## reaction RuCp2* → Ru(Cp)* + (Cp)* on Ru(10-15) precovered with 8.9 CO per nm², simulation cell of 1.69 nm² in the surface plane
harmonic transition-state theory on r2SCAN+rVV10//rev-vdW-DF2 results
remark: the same calculation in rev-vdW-DF2 missed its lab check on clean surfaces' barriers; an adsorbate's ring lies on the surface, and has nearly left its metal; the saddle has no imaginary mode on a rigid slab; may be too fast, as any rise to the separated fragments isn't counted
log10 of the forward rate constant in s⁻¹ (200 °C): 1.0
log10 of the forward rate constant in s⁻¹ (300 °C): 3.0
log10 of the forward rate constant in s⁻¹ (400 °C): 4.4

## surface reaction HCHO* → CH$_{2}$* + O* on the (111) face of iridium at an initial methylcyclopentadienyl (MeCp) coverage of 1.9 nm⁻², simulation cell of 1.61 nm² in the surface plane
harmonic transition-state theory on rev-vdW-DF2 results
remark: this method missed its lab check on clean surfaces' barriers
log10 of the forward rate constant in s⁻¹ (200 °C): 2.9
log10 of the forward rate constant in s⁻¹ (300 °C): 4.7
log10 of the forward rate constant in s⁻¹ (400 °C): 6.0

## reaction Rh(EtCp)(CO)2* → Rh(EtCp)(CO)* + CO* on Rh(111) precovered with 7.6 CO per nm², simulation cell of 1.57 nm² in the surface plane
harmonic transition-state theory on rev-vdW-DF2 results
remark: this method missed its lab check on clean surfaces' barriers; may be too fast, as any rise to the separated fragments isn't counted
log10 of the forward rate constant in s⁻¹ (200 °C): 12.3
log10 of the forward rate constant in s⁻¹ (300 °C): 12.4
log10 of the forward rate constant in s⁻¹ (400 °C): 12.5

## the reaction Ta(CH3)3Cl2* → Ta(CH3)2Cl2* + CH3* on Si-terminated TaSi2(10-12) precovered with 17.7 Ta per nm², 1.53 nm² cell
harmonic transition-state theory on RPBE//rev-vdW-DF2 results
remark: the surface itself rearranges; it may split as it lands; the layer has a lower arrangement that the search missed; the saddle is mainly another motion than the bond's breaking; may be too fast, as any rise to the separated fragments isn't counted
log10 of the forward rate constant in s⁻¹ (200 °C): 8.6
log10 of the forward rate constant in s⁻¹ (300 °C): 9.5
log10 of the forward rate constant in s⁻¹ (400 °C): 10.1